At the HSE06 level, substitutional C on the Bi site in rhombohedral bismuth(III) selenide [R-3m] shows a distance from the C atom to its nearest neighbour, Se (charge +1) of 1.86 Å and a displacement of the C atom from the lattice site (charge +1) of 1.21 Å.